First-principles data

| crystal | symmetry | case | theory | remark | calculated lowest direct bandgap [eV] |
|---|---|---|---|---|---|
| Ge$_{3}$Si$_{5}$ | P3m1 | - | GFN1-xTB (tight binding) | - | 0.649 |
| ScInN$_{2}$ | R$\bar{3}$m | biaxially strained by +2% in the (0001) plane | GW (G0W0@PBE) | - | 2.925 |
| trigonal yttrium lutetium aluminum oxide (YLuAl2O6) | P-3m1, trigonal | -1% biaxial strain in the (10-10) plane | mBJ | - | 5.804 |
| Hf$_{2}$ZrGeO$_{8}$ | P2 | keeping the Hf$_{2}$TiGeO$_{8}$ lattice | DFT (PBEsol) | - | 4.155 |
| TiZr2SiO8 | I-4 | on the lattice of HfZr2SiO8 | DFT (PBEsol) | - | 3.247 |
| ZrSiC$_{2}$ | P6$_{3}$mc | biaxially strained by +1% in the (0001) plane | GW (G0W0@PBEsol) | - | 1.250 |
| PbSrSn$_{2}$O$_{6}$ | I$\bar{4}$2m | - | PBE0 | - | 3.908 |
| In$_{2}$Ga$_{4}$P$_{5}$As | Cm | - | DFT (PBEsol) | - | 0.512 |
| Cd$_{4}$HgSe$_{2}$Te$_{3}$ | Imm2 | biaxially strained by +1% in the (100) plane | HSE06+D3(BJ) | - | 0.903 |
| HfTi$_{3}$O$_{8}$ | Cm | - | hybrid DFT (HSE06) | - | 4.193 |
| Ga1 S2 Se2 Ta1 | Pm, no. 6 | - | DFT-LDA | doubtful: the gap is so narrow that the bands may be crossed or inverted | 0.121 |
| ordered GeS$_{0.25}$Se$_{0.25}$Te$_{0.5}$ | Pm, no. 6 | - | hybrid DFT (HSE06) | - | 1.131 |